DFT results

According to DD-r²SCAN, a substitutional Sn impurity at the Ga site adjacent to a substitutional O impurity at the N site in wurtzite GaN (in its lowest form at each charge) (remark: the pair may not be bound; not checked against measurements) has a lowest principal value of the elastic dipole (positive if it expands the crystal) (charge +2, Fermi level at the valence band top) of 5.9 eV, a middle principal value of the elastic dipole (positive if it expands the crystal) (charge +2, Fermi level at the valence band top) of 12.5 eV and a highest principal value of the elastic dipole (positive if it expands the crystal) (charge +2, Fermi level at the valence band top) of 13.0 eV. At the HSE06 hybrid DFT level, interstitial C adjacent to a substitutional Al impurity at the Si site in 4H-SiC (in its lowest form at each charge) (remark: not checked against measurements) shows a lowest principal value of the elastic dipole (positive if it expands the crystal) (charge +1, Fermi level at the valence band top) of 14.2 eV, a middle principal value of the elastic dipole (positive if it expands the crystal) (charge +1, Fermi level at the valence band top) of 18.4 eV and a highest principal value of the elastic dipole (positive if it expands the crystal) (charge +1, Fermi level at the valence band top) of 27.9 eV. According to HSE06 hybrid DFT, a Li interstitial adjacent to a substitutional Sn impurity at the Si site in alpha-quartz SiO₂ (in its lowest form at each charge) (remark: not checked against measurements) has a lowest principal value of the elastic dipole (positive if it expands the crystal) (charge +1, Fermi level at the valence band top) of 0.7 eV, a middle principal value of the elastic dipole (positive if it expands the crystal) (charge +1, Fermi level at the valence band top) of 0.7 eV and a highest principal value of the elastic dipole (positive if it expands the crystal) (charge +1, Fermi level at the valence band top) of 7.8 eV. According to DD-r²SCAN, a substitutional Si impurity at the Al site adjacent to a substitutional Be impurity at the Al site in wurtzite AlN (P6₃mc, hexagonal) (in its lowest form at each charge) (remark: not checked against measurements) has a lowest principal value of the elastic dipole (positive if it expands the crystal) (charge 0) of -11.3 eV, a middle principal value of the elastic dipole (positive if it expands the crystal) (charge 0) of -10.3 eV and a highest principal value of the elastic dipole (positive if it expands the crystal) (charge 0) of -9.3 eV. At the DD-r²SCAN level, a Sb substitutional adjacent to a S substitutional in diamond cubic Si (Fd-3m, cubic) (in its lowest form at each charge) shows a lowest principal value of the elastic dipole (positive if it expands the crystal) (charge 0) of 2.8 eV, a middle principal value of the elastic dipole (positive if it expands the crystal) (charge 0) of 2.8 eV and a highest principal value of the elastic dipole (positive if it expands the crystal) (charge 0) of 12.7 eV. According to HSE06 hybrid DFT, a substitutional Ta impurity at the Hf site adjacent to a substitutional Si impurity at the Hf site in m-HfO₂ (in its lowest form at each charge) (remark: not checked against measurements) has a lowest principal value of the elastic dipole (positive if it expands the crystal) (charge -1, Fermi level at the valence band top) of -5.7 eV, a middle principal value of the elastic dipole (positive if it expands the crystal) (charge -1, Fermi level at the valence band top) of 5.5 eV and a highest principal value of the elastic dipole (positive if it expands the crystal) (charge -1, Fermi level at the valence band top) of 9.1 eV. According to DD-r²SCAN, a substitutional N impurity at the O site adjacent to a substitutional Hf impurity at the Al site in α-Al₂O₃ (in its lowest form at each charge) (remark: not checked against measurements) has a lowest principal value of the elastic dipole (positive if it expands the crystal) (charge 0) of 18.2 eV, a middle principal value of the elastic dipole (positive if it expands the crystal) (charge 0) of 22.1 eV and a highest principal value of the elastic dipole (positive if it expands the crystal) (charge 0) of 23.9 eV.